Computed values

With r2SCAN+rVV10, we obtain for the reaction SiH3CH3(g) → SiH3* + CH3* (dissociative adsorption; SiH3 goes to the Ge rest atom and CH3 to the Ge adatom) at an adatom and the nearest rest atom (bare Ge and bare Ge) on clean Ge(111)-(2×2) with adatoms (A = 1.66 nm² per surface cell) a d(Si–Ge) at the TS (bond formed) of 2.64 Å, a d(C–Ge) at the TS (bond formed) of 2.35 Å, a transition-state interatomic distance of the Si–C bond broken in the reaction of 2.27 Å and a lower bound on the TS imaginary frequency of 409 cm^-1.